{"compound": "MgCuAs", "space_group": "P4/nmm", "method": "r2SCAN", "bulk modulus [GPa]": 87}